DFT results

Task: estimate the GGA-PBEsol result for the band of the torsion of OH bonded to Si (one mode per cell) at the reacting site before the step O-H* + Si(nPr)(OMe)3 → O-Si(OMe)3* + C3H8 on OH-terminated amorphous SiO$_{2}$ (4.1 OH nm⁻²) (cell covering 1.5 square nanometres) (remark: not checked against measurements; one small patch, and a learned potential made the glass; less sure, as it couples to atoms that were held; rough, from few k-points).
Answer: integrated IR absorption intensity per cell, summed over both in-plane polarisations 6.9 km/mol

Task: estimate the r2SCAN+rVV10 result for the band of the symmetric Si-H stretch of SiH2 bonded to Cl and Si (one mode per cell) at the reacting site after the step SiH2Cl2(g) → SiH2Cl* + Cl* (at two bonded surface atoms (bare Si and bare Si)) on otherwise hydrogen-covered silicon (110) face (cell covering 1.3 square nanometres) (remark: not checked against measurements; the product may have lower forms).
Answer: IR intensity per cell with the field normal to the surface 1.6 km/mol

Q: What does GGA-PBEsol give for the band of the Al-O stretch of O bonded to Al and Ga (mixed with the Ga-O stretch of O bonded to Al and Ga; one mode per cell) at the reacting site after the step AlMe2* → AlMe* + Me* (earlier: AlMe3 monomer dissociates at its bond to Me) on bare a-InGaZnO$_{4}$ (cell covering 1.2 square nanometres) (remark: not checked against measurements; one small patch, and a learned potential made the glass; the product may have lower forms)?
A: The IR intensity per cell with the field normal to the surface is 9.0 km/mol.

Q: What does rev-vdW-DF2 give for the band of the antisymmetric N-H stretch of weakly hydrogen-bonded NH2 bonded to Si (one mode per cell) at the reacting site after the step N-H* + Hf(NMe2)4 → N-Hf(NMe2)3* + HNMe2 on a-Si$_{3}$N$_{4}$ with 4.3 NH$_{2}$ sites/nm² and 4.3 NH sites/nm² (cell covering 1.2 square nanometres) (remark: not checked against measurements; one small patch, and a learned potential made the glass; the product may have lower forms)?
A: The IR intensity per cell with the field normal to the surface is 1.9 km/mol.

Q: What does GGA-PBEsol give for the band of the symmetric Ir-Si stretch of Si bonded to two C and two Ir (mixed with the skeletal bend at Si bonded to two C and two Ir; one mode per cell) at the reacting site after the step SiMe3* → SiMe2* + Me* (earlier: SiMe3(NMe2) dissociates at its bond to NMe2) on clean (111) surface of iridium (cell covering 1.0 square nanometres) (remark: not checked against measurements; the product may have lower forms)?
A: The IR intensity per cell with the field normal to the surface is 1.3 km/mol.